Simulation summary

At the rev-vdW-DF2 level, Mo3SnSe8 in P-6m2 shows a mean atomic volume of 21.7 Å3/atom.